monoclinic hafnium(IV) oxide, barium-on-hafnium substitution paired with an interstitial hydrogen atom, charge 0, spin 1/2, about C1 symmetry, nucleus: O with 3 Hf at 2.05 to 2.12 Å, 2.65 Å from the atom with the most spin by r2SCAN on HSE06 geometries (remark: this charge is never the stable one; in a test radical the isotropic part was over 25% off the all-electron value) -> ¹⁷O hyperfine coupling (A_xx + A_yy + A_zz)/3 -8.34 MHz, anisotropic ¹⁷O hyperfine coupling constant b (A∥ = a + 2b) -5.25 MHz